First-principles data

At the B3LYP-D4/C-PCM level, aqueous-phase scission of the silicon–germanium bond in SiH$_2$(GeH$_3$)-GeH$_3$ (a molecular model for SiGe) by the OH⁻ ion (microsolvated with 1 extra H2O, 1 mol·L⁻¹ etchant, associative (via adduct)) (remark: this method missed its lab check; with so few waters the barrier may be far off; ωB97M-V's barriers for Ge and SiGe are far above those from measured etch rates) shows a free energy rise between the two structures that determine the ωB97M-V barrier (25 °C) of 45.4 kJ mol⁻¹.
According to B3LYP-D4/C-PCM, the aqueous oxidation of the Si-Sb bond of SiF3-SbH2 (a cluster model of antimony-doped silicon) by peracetic acid (extra explicit H2O: 3, etchant: 1 mol/L, reaction type: multistep oxidation) (remark: this method missed its lab check) has a free energy rise between the two structures that determine the ωB97M-V barrier (25 °C) of 29.7 kJ mol⁻¹.
At the B3LYP-D4/C-PCM level, aqueous-phase rupture of the Ge–Si linkage in Ge(SiH$_3$)$_2$(OH)-SiH$_3$, a cluster mimicking SiGe, by OH⁻ in the presence of N(CH$_3$)$_4$⁺ (3 extra explicit H2O, [preassociated etchant] = 1 M, associative mechanism) (remark: this method missed its lab check; ωB97M-V's barriers for Ge and SiGe are far above those from measured etch rates) shows a free energy rise between the two structures that determine the ωB97M-V barrier (25 °C) of 91.0 kJ mol⁻¹.
At the B3LYP-D4/C-PCM level, the aqueous oxidation of the Si-Si bond of SiH2-SiH2 in the ring SiH2(SiH2)4 (a cluster model of amorphous silicon) by H2O2 (extra explicit H2O: 3, etchant: 1 mol/L, reaction type: multistep oxidation) (remark: this method missed its lab check) shows a free energy rise between the two structures that determine the ωB97M-V barrier (25 °C) of 126.8 kJ mol⁻¹.
At the B3LYP-D4/C-PCM level, SiF$_3$–OSi(OH)$_3$ + H2O (aqueous Si–O cleavage, SiO$_2$ cluster model) (cluster-continuum, 1 added explicit waters, pure H2O, addition–elimination via an adduct) (remark: this method missed its lab check; the vibrations don't confirm a saddle) shows a free energy rise between the two structures that determine the ωB97M-V barrier (25 °C) of 47.9 kJ mol⁻¹.
According to B3LYP-D4/C-PCM, the aqueous cleavage of the Si-Ge bond of Si(GeH3)2(OH)-GeH3 (a cluster model of SiGe) by HF2⁻ with NH4⁺ (3 further explicit waters, etchant at 1 mol/L, its parts already together, associative path) (remark: this method missed its lab check; ωB97M-V's barriers for Ge and SiGe are far above those from measured etch rates) has a free energy rise between the two structures that determine the ωB97M-V barrier (25 °C) of 68.5 kJ mol⁻¹.
According to B3LYP-D4/C-PCM, the aqueous cleavage of the Cd-S bond of Cd(OH)(H2O)2-SH (a cluster model of CdS) by OH⁻ (3 further explicit waters, etchant at 1 mol/L, hydrolysis) (remark: this method missed its lab check; the metal has fewer neighbors than in many solids, so may react far more easily than its film; the metal may hold too few waters; ωB97M-V's barriers on metals are below measured ones) has a free energy rise between the two structures that determine the ωB97M-V barrier (25 °C) of 64.9 kJ mol⁻¹.
At the B3LYP-D4/C-PCM level, the Ge–O scission reaction between H$_3$PO$_4$ and a water-solvated germanium silicate cluster (GeF$_3$-OSi(OH)$_3$) (microsolvated by 3 extra waters, 1 mol/L etchant, associative route) (remark: this method missed its lab check) shows a free energy rise between the two structures that determine the ωB97M-V barrier (25 °C) of 51.5 kJ mol⁻¹.
According to B3LYP-D4/C-PCM, the aqueous oxidation of the Ge-Si bond of GeH(OH)2-SiH3 (a cluster model of SiGe) by H2O2 with NH3 (3 further explicit waters, etchant at 1 mol/L, its parts already together, multistep oxidation) (remark: this method missed its lab check; ωB97M-V's barriers for Ge and SiGe are far above those from measured etch rates) has a free energy rise between the two structures that determine the ωB97M-V barrier (25 °C) of 43.9 kJ mol⁻¹.
According to B3LYP-D4/C-PCM, the aqueous oxidation of the Ge-Si bond of GeH(SiH3)(OH)-SiH3 (a cluster model of SiGe) by H2SO5 (3 further explicit waters, etchant at 1 mol/L, its parts already together, one-step oxidation) (remark: this method missed its lab check; ωB97M-V's barriers for Ge and SiGe are far above those from measured etch rates) has a free energy rise between the two structures that determine the ωB97M-V barrier (25 °C) of 66.3 kJ mol⁻¹.
At the B3LYP-D4/C-PCM level, the splitting of the silicon–chlorine bond of Si(SiH$_3$)$_3$–Cl (a cluster mimicking silicon etched with a halogen) by OH⁻ in water (reactants plus 2 explicit H2O, etchant conc. 1 M, direct non-adduct route) (remark: this method missed its lab check; rough, as its top isn't a saddle) shows a free energy rise between the two structures that determine the ωB97M-V barrier (25 °C) of 36.3 kJ mol⁻¹.
According to B3LYP-D4/C-PCM, the oxidation of the Si–Ge bond in SiH$_3$-GeH$_3$ (a cluster model of SiGe) by aqueous H$_2$O$_2$ in the presence of F⁻ (nonconcerted oxidation, 3 additional explicit H₂O, 1 M preformed etchant complex) (remark: this method missed its lab check; ωB97M-V's barriers for Ge and SiGe are far above those from measured etch rates) has a free energy rise between the two structures that determine the ωB97M-V barrier (25 °C) of 98.7 kJ mol⁻¹.
At the B3LYP-D4/C-PCM level, the reaction in water of the OH⁻ anion with the silicon nitride model compound SiF$_3$-N(SiH$_3$)$_2$ to break the Si–N bond (microsolvated by 2 extra waters, 1 mol/L etchant, associative route) (remark: this method missed its lab check; ωB97M-V's Si-N barriers are far below those from measured etch rates) shows a free energy rise between the two structures that determine the ωB97M-V barrier (25 °C) of 76.6 kJ mol⁻¹.